DFT results

compound & case & method & remark & result \\
\hline
Al-site Ag at the [001] symmetric tilt Σ5 (310) boundary in the L1₂ intermetallic Al$_3$Sc & most favorable segregation site, 1 solute per 1.06 nm² & r²SCAN & - & shortest Ag-Al distance from the solute 2.67 Å; shortest Ag-Sc distance from the solute 3.09 Å; Ag solute Voronoi volume 16.9 Å³ \\
substitutional Ag (for Cu) at the Al-terminated θ-CuAl$_2$ (001) ‖ TiN (001) coincidence-site interface & most stable site, solute coverage 1 atom per 0.72 nm², 1:4 coincidence cell, 0° rotation, TiN strained 0.3% and 0.3% & r²SCAN & an idealized interface, with no sites tried inside the TiN & shortest Ag-Al distance from the solute 2.52 Å; shortest Ag-Cu distance from the solute 2.58 Å; shortest Ag-Ti distance from the solute 3.28 Å; Ag solute Voronoi volume 14.3 Å³ \\